Simulation summary

H/Si(100)-(2×1) at 1 ML coverage (one H on each dimerized Si), band of the Si-H stretch of SiH bonded to three Si (2 modes per cell) at the reacting site after the step Si-H* + RuCp2 → Si-Ru(C5H5)* + CpH, lateral cell size 1.2 nm² / DFT (PBEsol) (remark: the product may have lower forms) / ⟨d⟩ of the stretching bonds 1.510 Å
BMe3 adsorbed on bare NiAl(110), adsorbed as the whole molecule, 1.08 per square nanometre / r2SCAN+rVV10 / surface distortion energy 0.00 eV / molecular deformation energy on adsorption 0.00 eV / interaction energy between the distorted adsorbate and distorted surface -0.36 eV / nonlocal dispersion component of E_ads -0.26 eV
antiparallel bilayer of MoSi2N4 midway between AbBcBbA BaAcAaB and AbBcBbA CbBaBbC stacking, stacking written from the bottom layer up, anion sites capitalized / rev-vdW-DF2 (remark: not checked against measurements; sensitive to the choice of valence shells) / energy relative to AbBcBbA BaAcAaB stacking 31.33 meV per unit cell / interlayer spacing d (between the facing atomic planes) 3.086 Å
non-crystalline InGaZnO₄ formed by cooling at 3 kelvin per picosecond, O atom (bonded to 1 In, 2 Ga and 1 Zn; 2.79 Å from the defect) at an O vacancy holding two H (charge +2; as one H on metal and a hydroxyl; the missing O was bonded to 3 Ga; nearest metals Ga at 1.6 Å, Ga at 2.1 Å, Ga at 2.7 Å, Ga at 2.9 Å and In at 3.4 Å) / r2SCAN meta-GGA (remark: such values missed their lab check; a learned potential made the glass; includes a lasting rearrangement of the glass; the sign means little, as η is near 1) / ¹⁷O quadrupolar coupling constant C_Q 3.05 MHz / electric-field-gradient (EFG) asymmetry η 0.90
quartz (silicon(IV) oxide) [#154], V_O–P_Si, charge 0, spin 1/2, about C1 symmetry, nucleus: O with 2 Si at 1.62 to 1.64 Å, 1.64 Å from the atom with the most spin / HSE06 hybrid DFT / ¹⁷O principal hyperfine coupling constant (smallest in magnitude) -38.8 MHz / ¹⁷O HFC principal value Aii (second largest in magnitude) -39.0 MHz / ¹⁷O HFC principal value Aii (greatest in magnitude) -48.5 MHz / core contribution to the ¹⁷O Fermi contact term 1.49 MHz
gas-phase dissociative ionization e⁻ + Nb(O)Me3 → NbMe3⁺ + O + 2 e⁻ / ωB97M-V//ωB97X-D3(BJ) (remark: not checked against measurements) / thermodynamic threshold (T = 0 K) 14.36 eV
bare W(110), reaction Hf(NMe2)4 → C8H23HfN4* + H* (by C-H scission; Hf(NMe2)4 = tetrakis(dimethylamido)hafnium) at a full inhibitor layer of p-toluidine (bound by toluidine → C7H8N* + ½ H2; 2.0 per nm²), 1.48 nm² cell / rev-vdW-DF2//r2SCAN+rVV10 (remark: not checked against measurements; the inhibitors move aside, over an unknown barrier) / adsorbed-product state energy with respect to the isolated reactants 0.47 eV
splitting of adsorbed SiHN(C(CH₃)(NCH₃))(CH₃) into surface-bound SiH and N,N'-dimethylacetamidinate fragments on the NiSi₂(111) face terminated by silicon, Me-amd: N,N'-dimethylacetamidinate / RPBE//rev-vdW-DF2 (remark: not checked against measurements) / ΔE_rxn (species adsorbed separately) -0.15 eV
Si–C scission (cluster: Si(OH)₂F-CH₃, model for: low-k SiCOH, etchant: aq. F⁻), 3 additional explicit water molecules, 1 M etchant, associative mechanism / ωB97M-V/C-PCM//B3LYP-D4 (remark: this method missed its lab check) / Δ‡G at 25 °C (greatest increase from the reactants or any preceding local minimum) 162.7 kJ/mol / log10 k (Eyring, per bond, k in s⁻¹, 25 °C, 1 M etchant) -15.7
β-Si3N4 [P63/m], N on Si's site, charge -2, spin 1/2, about C1 symmetry, nucleus: Si with 4 N at 1.73 to 1.78 Å, 2.76 Å from the atom with the most spin / HSE06 hybrid DFT / Voronoi spin population of the atom 0.017 electrons / s-orbital spin population in the atom's PAW sphere 0.002 electrons / integrated p spin density inside the atomic PAW sphere 0.004 electrons / d-projected spin magnetization within the atom's PAW sphere 0.004 electrons
tetragonal PbTiO₃, 180° DW, (100) wall plane, V_O at the wall, a and b constrained to SrTiO₃ substrate values, total defect charge q = +2, defect at x, y, z = (0, 0.5, 0.5) in the non-polar parent phase cell, one per 65 Å² of wall area, no bowing or kinks during wall motion / r2SCAN on r2SCAN+rVV10 geometries (remark: not checked against measurements) / clean-wall barrier for an equal wall area 0.331 eV
Al-terminated Al₃Ta(110) surface with one Al atom at 1.1 Å depth replaced by As / RPBE on rescaled rev-vdW-DF2 geometries (remark: the same calculation in rev-vdW-DF2 missed its lab check on pure metals) / substitution energy of As for Al (As referenced to gas-phase AsH₃ minus 3/2 H₂, Al to solid Al) 0.22 eV / E_seg (vs. equivalent site 4.0 Å deep, negative when this site is preferred) -0.41 eV